{"compound": "Zr3HfO8", "space_group": "C2/c", "method": "DFT (PBE)", "remark": "doubtful: it includes the strain energy of another functional's geometry", "energy relative to the P-4m2 order [meV/atom]": 0.063}
{"compound": "Ga2PAs", "space_group": "Ima2", "method": "DFT (PBE)", "energy relative to the P-4m2 order [meV/atom]": 0.953}
{"compound": "GaInSb2", "space_group": "Ima2", "method": "PBEsol+D3", "energy relative to the P-4m2 order [meV/atom]": 3.232}